DFT results

[rev-vdW-DF2] CH2CH2I* → C2H4* + I* on Pt(111): C-I distance in the transition state (breaking bond) = 2.59 Å, magnitude of the transition state's imaginary frequency (rigid slab) = 143 cm-1, net Bader charge on the adsorbate in the transition state = 0.32 e, zero-point correction to the forward barrier = -0.04 eV
[rev-vdW-DF2] CH3CH2I* → C2H5* + I* on Rh(111) at a MeCp precoverage of 1.9 nm⁻², cell cross-section 1.57 nm^2: C-I distance in the transition state (breaking bond) = 2.85 Å, magnitude of the transition state's imaginary frequency (rigid slab) = 284 cm-1, net Bader charge on the adsorbate in the transition state = -0.05 e, zero-point correction to the forward barrier = -0.08 eV